Computed values

Calculations on an N atom (bonded to 2 H and C, and to Si of the surface) of intact adsorbed aniline on dehydrated amorphous SiO2 surface exposing strained silicon atoms and bearing 1.4 free OH groups per square nanometer (coverage 0.69 per nm²) with r²SCAN ΔSCF on r²SCAN+rVV10 geometries (remark: its lab check passed, but had no case like this; one small patch, and a learned potential made the glass; the surface is metastable, as it has a lower form) yield a N 1s core-electron binding energy (CEBE) from the adsorbate-free substrate's vacuum level on a scale anchored to one measured line of 407.62 eV. Calculations on an In atom (neighbours O at 2.14, 2.14, 2.15, 2.19, 2.23 and 2.48 Å; nearest metal Ga at 3.09 Å; 3.83 Å from the defect) at an O vacancy holding one H (charge 0; as H on metal; the missing O was bonded to 2 Ga and 1 Zn; nearest metals Zn at 1.7 Å, Ga at 1.7 Å, Ga at 2.7 Å, Ga at 3.6 Å and In at 3.8 Å) in amorphous InGaZnO4 of low density (4.75 g/cm³) with LAK on r²SCAN geometries (remark: a learned potential made the glass; it may ionize in a larger cell; this form is never the stable one in HSE06) yield a site-projected s spin magnetisation (PAW sphere) of 0.005 electrons, a p spin population ρ_p inside the atom's PAW sphere of 0.002 electrons and a local d spin magnetization in the PAW sphere of 0.001 electrons. With PBE0-D3(BJ), we obtain for gaseous CH3CH(CH3)NHCCH a N-H bond distance of 1.01 Å. Calculations on interstitial Zn in 2H-WS2 (P63/mmc) with r²SCAN+rVV10 yield a d_min(Zn–S), q = 0 of 2.46 Å. With CCSD(T)//ωB97X-D3(BJ), we obtain for the Br-loss channel forming FeO⁻ in DEA to gaseous FeOBr (remark: not checked against measurements; some of this molecule's thresholds have a large triples correction) a thermochemical reaction threshold ΔE(0 K) of 2.10 eV. With PBEsol + Kubo-Greenwood, we obtain for randomly located hydrogen interstitial defects (H_i) in Ru (P6_3/mmc) (3.1 per 100 lattice sites, atoms at rest, averaged over directions) (remark: not checked against measurements; the extrapolation to zero broadening is over 20% unsure; may be somewhat high, as the method gives the perfect crystal a resistivity too) a residual electrical resistivity of 1.2 μΩ·cm and a ρ_res/c (c = defect concentration) of 0.38 μΩ cm per % of sites. With RPBE, we obtain for Al_Ni-V_Ni pair in NiAl (Pm-3m) (remark: not checked against measurements) an E_b (Ni vacancy and Al on Ni's site, isolated defects minus complex) of 0.07 eV. With HSE06, we obtain for a F substitutional on O in monoclinic HfO2 (in its lowest form at each charge) (remark: the supercell may bias an open shell's anisotropy; not checked against measurements) a change in defect formation energy at -1.5% volumetric strain under hydrostatic deformation, charge state 0 of 46 meV, a change in defect formation energy at +1.5% volumetric strain under hydrostatic deformation, charge state 0 of -42 meV, a formation energy at -2% (001) biaxial strain relative to the unstrained crystal, q = 0 of 28 meV, a formation energy at +2% (001) biaxial strain relative to the unstrained crystal, q = 0 of -76 meV, a formation energy relative to the unstrained crystal at -1% strain under [100] uniaxial stress, defect charge 0 of 33 meV and a formation energy relative to the unstrained crystal at +1% strain under [100] uniaxial stress, defect charge 0 of -33 meV. Calculations on the dissociation of adsorbed AlCl2I into adsorbed AlClI and Cl on the Al/Rh-terminated RhAl(110) surface with harmonic transition-state theory on optB88-vdW//rev-vdW-DF2 (remark: the same calculation in rev-vdW-DF2 missed its lab check on barriers; the saddle has no imaginary mode on a rigid slab) yield a log10 of the reactive sticking coefficient at 300 °C of 0.0. Calculations on the band of the in-plane vibration of H bonded to three Mo (mixed with the up-and-down vibration of H bonded to three Mo; the higher in wavenumber of 2 such; one mode per cell) at the reacting site before the step Br* + H* → HBr (earlier: HBr dissociates at a bond to H) on clean Mo(110) surface (1.1 nm² cell) with rev-vdW-DF2 (remark: such values missed their lab check in r2SCAN+rVV10) yield a harm. freq. of 815 cm⁻¹. With HSE06 (partly with r²SCAN force constants) + T-matrix and Boltzmann transport, we obtain for Sb on B's site in zinc-blende BP (F-43m) (charge +1, 1 unpaired electron, no free-carrier scattering, 1e20 defects/cm³) (remark: the same calculation in r2SCAN missed its lab check on dopants that give free carriers; leaves out scattering by the defect's spin or reorientation; from a small supercell, whose images affect the defect strongly) a lattice thermal conductivity at room temperature with defect scattering from the mass difference only of 148 W/m·K and a LTC at room temperature with the defect modelled solely by changes in interatomic force constants of 207 W/m·K. Calculations on Pt on Si's site at the 90° Shockley partial in Si (Fd-3m) (Burgers vector 1/6⟨112⟩, line along ⟨110⟩, glide plane (111), core structure: glide set, with the double-period reconstruction, one defect per 15.4 Å of line) with HSE06 on r²SCAN geometries (remark: not checked against measurements) yield an equilibrium charge state q at the dislocation core for E_F = E_VBM + E_g/2 of 0.00 e, a stable q (bulk site, E_F − E_V = E_g/2) of 0.00 e, a Fermi level above the bulk VBM at which the defect at the core changes between charge states 0 and -1 of 0.83 eV, a Fermi level above the bulk VBM at which the defect at the core changes between charge states -1 and -2 of 0.91 eV, a (+2/+1) transition level above the bulk valence band maximum for the defect in bulk material of 0.07 eV and a (+1/0) transition level above the bulk valence band maximum for the defect in bulk material of 0.35 eV. With transition-state theory on rev-vdW-DF2//r²SCAN+rVV10, we obtain for the reaction PhCOOH → C7H5O2* + H* (by O-H scission, opening one of the surface's Si-N bonds; PhCOOH = benzoic acid) on a-Si3N4 surface bearing 4.3 NH2 groups and 4.3 NH groups per nm² (1.16 nm² cell, gas at 10 Pa) (remark: this method missed its lab check on sticking probabilities; its edge-sharing tetrahedra may be unusually reactive; one patch of a glass that a learned potential made; the saddle covers only part of the step; the slab has a lower form; with estimated vibrations) an Arrhenius activation energy E_a with the adsorbed state as initial state, T = 250 °C of 0.53 eV, a log10[k(250 °C)/s⁻¹] for the adsorbed precursor state reacting of 7.7, a log10 of the backward rate constant (s⁻¹) at 250 °C of 6.8 and a base-10 logarithm of the per-site forward rate in s⁻¹ at 250 °C, assuming no reverse reaction of 3.7. Calculations on the reaction SiF2(CH3)2* → SiF2CH3* + CH3* on W(110) with optB88-vdW//rev-vdW-DF2 (remark: not checked against measurements) yield a ΔE_r (each adsorbed species calculated separately) of -0.90 eV. With HSE06 + Boltzmann transport with a constant mean free path, we obtain for ZrNi2Si2 (I4/mmm) (r2SCAN structure) (remark: the same calculation in r2SCAN missed its lab check) a low-field Hall coefficient R_0 for H ∥ a at T = 295 K of 1.07 ×10⁻¹⁰ m³/C, an initial slope dρ_H/dB of the ordinary Hall resistivity at 295 K for B ∥ c (negative if electron-like) of 0.006 ×10⁻¹⁰ m³/C and a direction-averaged ordinary low-field Hall coefficient R_H at 295 K (negative for electrons) of 0.713 ×10⁻¹⁰ m³/C.